Computed values

At the DFT (PBEsol) level, K3Au3H4F2 (space group Cm, #8) (remark: doubtful) shows an effective mass of electrons of 0.60 mₑ.
At the DFT (r2SCAN) level, Ca2LaYZn2 (space group Pm) shows a mass per unit volume of 4.106 g cm⁻³, a nearest-neighbor distance averaged over all atoms of 3.113 Å, an average distance between La and its 4 nearest neighbours of 3.124 Å and an average distance between Y and its 4 nearest neighbours of 3.080 Å.
According to SCAN, Ni2CuIn (space group P4/mmm, #123) has an atomic volume of 12.7 Å³/atom.
According to hybrid DFT (HSE06), Y2Sc3In2N7 (space group R3m, #160) (-1.5% biaxial strain in the (0001) plane) has a calculated minimum direct energy gap of 2.172 eV, an energy relative to the unstrained structure of 8.155 meV/atom and a mean biaxial stress (tension positive) of -7.114 GPa.
According to DFT (PBEsol), TlHSnF6 (space group P1) has an effective mass of electrons of 0.78 mₑ.
At the optB88-vdW level, gallium(II) oxide (space group I4/mmm, #139) shows an atomic volume of 14.4 Å³/atom.
According to vdW-DF3-opt1, Sr2BeAs2 (space group Cmc21, #36) has an electronic DOS in a window of about ±0.4 eV centered on the Fermi energy of 0.089 states/eV per atom.
According to DFT (r2SCAN), Ta3In (space group P4/mmm) (+2.4% biaxial strain in the (100) plane) has a cell length c of 6.511 Å, a mass per unit volume of 14.25 g cm⁻³, a nearest-neighbor distance averaged over all atoms of 2.884 Å, a shortest Ta nearest-neighbour distance of 2.843 Å, a longest Ta bond length in the first coordination shell of 3.513 Å and a strain component in the direction normal to (100) of -2.376 %.
At the TM level, Ta3Nb3Pt2 (space group R32, #155) shows a ΔE_f of -0.40 eV per atom.
According to DFT (LDA), YPdAs (space group F-43m) has a stiffness matrix element C44 of 50.28 GPa, a ν_VRH of 0.330, a longitudinal sound velocity v_l (polycrystalline) of 4.835 km s⁻¹, a transverse wave speed c_T in a polycrystalline solid of 2.435 km s⁻¹ and a θ_D from the mean sound velocity of 297.6 K.
According to SevenNet-l3i5 (machine-learned potential), Pt2NiSi6 (space group P-3m1) (remark: without LO-TO splitting) has a maximum zone-center phonon frequency (no LO-TO splitting) of 324 cm^-1.
At the rSCAN level, TaNiP (space group P-6m2, #187) shows an electronic DOS in a window of about ±0.2 eV centered on the Fermi energy of 0.156 states/eV per atom and a ⟨v_F⟩ of 3.739 10⁵ m/s.